First-principles data

* Ca2MgCoS4 [Pmm2]: PET-OMat-S (machine-learned potential) formation energy referenced to the Pmmn phases of CaMgS₂ and CaCoS₂ 65.64 meV atom⁻¹